Calculated properties

Task: estimate the optB86b-vdW on r2SCAN geometries result for dissolved Sc in Ni3Si (space group Pm-3m) (rich limits set by the pure elements or spontaneous vacancies, ignoring other compounds) (remark: the same calculation in r2SCAN missed its lab check; this route is in doubt).
Answer: equilibrium activation energy for diffusion by the Ni vacancy mechanism, relative to its most stable site (Ni-rich limit) 3.92 eV and Q (V_Ni mechanism, equilibrium, Si-rich, from the most stable site) 1.68 eV